Computed values

Within r2SCAN, CsRbCdSn in P21/m is found to have a density of states effective mass for electrons of 0.64 mₑ, a N_c at room temperature of 1.3e+19 cm^-3, an energy difference between the first and second conduction bands of 0.59 eV, a hole effective mass m_h* of 2.1 mₑ, a DOS effective mass m*_DOS (holes) of 4.9 mₑ and an effective DOS N_v (T = 300 K) of 2.7e+20 cm^-3.

Within r2SCAN, YCuTeS in No. 166 is found to have a density of states effective mass for electrons of 2.4 mₑ, a N_c at room temperature of 9.2e+19 cm^-3, an energy difference between the first and second conduction bands of 0.41 eV, a hole effective mass m_h* of 0.74 mₑ, a DOS effective mass m*_DOS (holes) of 2.4 mₑ and an effective DOS N_v (T = 300 K) of 9.1e+19 cm^-3.